tetragonal Ga2Pt8Te [P4/mmm, No. 123] by PBEsol -> atomic volume 16.0 A^3/atom
rhombohedral SnZnCdGeO6 [R3, No. 146] by PBEsol -> atomic volume 11.4 A^3/atom
cubic AlPt3 by PET-MAD-S 1.6 (machine-learned potential) -> atomic volume 14.8 A^3/atom
orthorhombic CuCoGe2 [Pmn21, No. 31], +1% equibiaxial strain in (100) by PBEsol -> atomic volume 13.6 A^3/atom